Computed values

LaIr2CoAl4 in R-3m
functional: HSE
average DOS within approximately ±0.4 eV of the Fermi level: 0.303 states/eV per atom

Ta16V2N9 in C2/m, No. 12, intermediate pair configuration
functional: r²SCAN
average DOS within approximately ±0.4 eV of the Fermi level: 0.400 states/eV per atom
pairwise interaction energy ΔE_int (positive = repulsive): -0.012 eV

TiFeP in P-62m, S substituting for P (next to 3 Fe and 6 Ti), 1 in 9
functional: r²SCAN
lattice parameter a: 5.914 Å
c-axis lattice parameter: 3.564 Å
average of the 9 shortest interatomic distances from the doping site: 2.432 Å
volumetric strain based on volume per atom: -0.311 %

InSb5Se4Te5 in Cm, No. 8
functional: MACE-MPA-0+D3(BJ) (machine-learned potential)
frequency of the lowest Γ-point optical mode (negative values denote imaginary frequencies): 35.64 cm⁻¹

AsP3 in R3m, No. 160
functional: rVV10
lattice parameter a: 3.453 Å
c-axis lattice parameter: 25.57 Å

chalcopyrite AgInS2 in I-42d, Ru substituting for In, 1 in 8
functional: HSE
theoretical largest Eg near the Fermi energy: 1.231 eV
theoretical energy gap between occupied and unoccupied states: 0.000 eV
lab value: undoped AgInS2 (chalcopyrite, I-42d): band gap 1.9 eV

Ir3Rh in P6_3/mmc, No. 194
functional: WC
average DOS within approximately ±0.4 eV of the Fermi level: 1.172 states/eV per atom

Ga2Al5GeSb8 in C2, No. 5, intermediate pair configuration
functional: GAM
remark: doubtful: it includes the strain energy of another functional's geometry
pairwise interaction energy ΔE_int (positive = repulsive): -0.005 eV

ordered In0.5Al0.5Se(100) surface in P-1, No. 2, 14.8 Å thick
functional: GGA-PBEsol
IP: 4.90 eV

Sc4CoCu3(110) surface in P4/mmm, No. 123, 8.9 Å thick
functional: GGA-PBEsol
workfunction: 3.59 eV

alpha-NaAlH4(101) surface, 4.5 Å thick
functional: WC
IP: 6.28 eV

Gd2CuO4 in Cmce, neutral Gd vacancy, 28-atom cell, from the pure elements
functional: PET-OMat-S (machine-learned potential)
formation energy E_f: 12.05 eV